Computed values

## methylated a-SiO2 representing SiOCH, with surface densities of 2.8 nm⁻² for Si-CH3 and 1.4 nm⁻² for OH, reaction [C7H5O2]* + Ru(tmm)(CO)3 → [C7H5O2]Ru(tmm)(CO)2* + CO (Ru(tmm)(CO)3 = tricarbonyl(trimethylenemethane)ruthenium) at a full inhibitor layer of benzoic acid (bound by PhCOOH + OH* → C7H5O2* + H2O; 0.7 per nm²), A = 1.45 nm², P = 10 Pa
transition-state theory on r2SCAN+rVV10 results
remark: not checked against measurements; an unconfirmed saddle; one patch of a glass that a learned potential made; the slab may have a lower form; with estimated vibrations
log10 of the net rate per site in s⁻¹, ignoring competing reactions (150 °C): -17.4
log10 of the net rate per site in s⁻¹, ignoring competing reactions (250 °C): -14.2
log10 of the net rate per site in s⁻¹, ignoring competing reactions (350 °C): -12.0

## amorphous Si3N4, surface groups: 4.3 NH2/nm² + 4.3 NH/nm², reaction W(CO)6 → WC6O6* (in which the surface's Si-N bond parts), A = 1.16 nm², P = 10 Pa
transition-state theory on HSE06-D3(BJ)//r2SCAN+rVV10 results
remark: r2SCAN+rVV10 missed its lab check on sticking probabilities; its edge-sharing tetrahedra may be unusually reactive; one patch of a glass that a learned potential made; the product can fall back, so it assumes a further step that takes 1 s; the slab has a lower form
log10 of the net rate per site in s⁻¹, ignoring competing reactions (150 °C): -8.3
log10 of the net rate per site in s⁻¹, ignoring competing reactions (250 °C): -7.0
log10 of the net rate per site in s⁻¹, ignoring competing reactions (350 °C): -6.2
log10 of the net rate per site in s⁻¹, ignoring competing reactions (450 °C): -6.7

## clean ruthenium (0001) surface, reaction Hf(NEtMe)4 → C12H31HfN4* + H* (by C-H scission; Hf(NEtMe)4 = tetrakis(ethylmethylamido)hafnium) at a full inhibitor layer of butanal (bound by butanal → C4H7O* + ½ H2; 3.8 per nm²), A = 1.57 nm², P = 10 Pa
transition-state theory on optB88-vdW//r2SCAN+rVV10 results
remark: not checked against measurements; an unconfirmed saddle; assumes that the H is carried off; the inhibitors move aside, over an unknown barrier; with estimated vibrations
log10 of the net rate per site in s⁻¹, ignoring competing reactions (150 °C): -9.3
log10 of the net rate per site in s⁻¹, ignoring competing reactions (250 °C): -8.9
log10 of the net rate per site in s⁻¹, ignoring competing reactions (350 °C): -8.5

## amorphous Ta2O5 with 4.7 OH per nm², reaction Ru(tmm)(CO)3 → Ru(tmm)(CO)2* + CO (Ru(tmm)(CO)3 = tricarbonyl(trimethylenemethane)ruthenium) at a full inhibitor layer of trimethoxy(propyl)silane (bound by Si(nPr)(OMe)3 + H* → SiC5H13O2* + CH4O; 1.6 per nm²), less one molecule per cell,, 1.27 nm² cell, gas at 10 Pa
transition-state theory on ωB97M-V//r2SCAN+rVV10 results
remark: not checked against measurements; an unconfirmed saddle; one patch of a glass that a learned potential made; the slab has a lower form; with estimated vibrations
log10 of the net rate per site in s⁻¹, ignoring competing reactions (150 °C): -10.7
log10 of the net rate per site in s⁻¹, ignoring competing reactions (250 °C): -8.8
log10 of the net rate per site in s⁻¹, ignoring competing reactions (350 °C): -7.5

## clean tungsten (110) surface, reaction HBpin → B(pin)* + H* (HBpin = pinacolborane), A = 1.13 nm², P = 10 Pa
transition-state theory on rev-vdW-DF2//r2SCAN+rVV10 results
remark: this method missed its lab check on sticking probabilities; assumes that the H is carried off
log10 of the net rate per site in s⁻¹, ignoring competing reactions (150 °C): 4.4
log10 of the net rate per site in s⁻¹, ignoring competing reactions (250 °C): 4.3
log10 of the net rate per site in s⁻¹, ignoring competing reactions (350 °C): 4.3
log10 of the net rate per site in s⁻¹, ignoring competing reactions (450 °C): 4.2

## amorphous HfO2 with 6.7 OH per nm², reaction C6H9* + H* → BuCCH at a full inhibitor layer of 1-hexyne (bound by BuCCH + OH* → C6H9* + H2O; 5.0 per nm²), 1.19 nm² cell
transition-state theory on ωB97M-V//r2SCAN+rVV10 results
remark: r2SCAN+rVV10 missed its lab check on layers' densities and losses; one patch of a glass that a learned potential made; the loss may only thin the layer; the reference surface relaxed to a lower form
log10 of the net rate per site in s⁻¹, ignoring competing reactions (150 °C): 3.6
log10 of the net rate per site in s⁻¹, ignoring competing reactions (250 °C): 5.5
log10 of the net rate per site in s⁻¹, ignoring competing reactions (350 °C): 6.8
log10 of the net rate per site in s⁻¹, ignoring competing reactions (450 °C): 7.7

## clean molybdenum (110) surface, reaction AlEt3 → AlEt2* + Et* (AlEt3 = triethylaluminium) at a full inhibitor layer of butanethiol (bound by BuSH → C4H9S* + ½ H2; 5.9 per nm²), less one molecule per cell,, A = 1.54 nm², P = 10 Pa
transition-state theory on r2SCAN+rVV10 results
remark: not checked against measurements; from a constrained structure, not a true saddle; the inhibitors move aside, over an unknown barrier; the top may be a constrained point on the way into the layer; with estimated vibrations
log10 of the net rate per site in s⁻¹, ignoring competing reactions (150 °C): -33.4
log10 of the net rate per site in s⁻¹, ignoring competing reactions (250 °C): -27.5
log10 of the net rate per site in s⁻¹, ignoring competing reactions (350 °C): -23.5

## a-Al2O3 with a surface OH coverage of 7.2 per nm², reaction [C2H3O2]* + Ru(tmm)(CO)3 → [C2H3O2]Ru(tmm)(CO)2* + CO (Ru(tmm)(CO)3 = tricarbonyl(trimethylenemethane)ruthenium) at a full inhibitor layer of acetic acid (bound by AcOH + OH* → C2H3O2* + H2O; 5.4 per nm²), A = 1.11 nm², P = 10 Pa
transition-state theory on HSE06-D3(BJ)//r2SCAN+rVV10 results
remark: not checked against measurements; an unconfirmed saddle; one patch of a glass that a learned potential made; the reference layer relaxed to a lower form; the slab has a lower form; with estimated vibrations
log10 of the net rate per site in s⁻¹, ignoring competing reactions (150 °C): -17.0
log10 of the net rate per site in s⁻¹, ignoring competing reactions (250 °C): -14.1
log10 of the net rate per site in s⁻¹, ignoring competing reactions (350 °C): -12.1